Calculated properties

1. Hf₄CAs (space group I4₁md, No. 109): SevenNet-0 (machine-learned potential) enthalpy of formation -0.54 eV/atom